First-principles data

Crystal; Symmetry; Method; Remark; Heat of formation [eV per atom]
orthorhombic AlGa₂P₃; #44; DFT-LDA; doubtful: it includes the strain energy of another functional's geometry; -0.48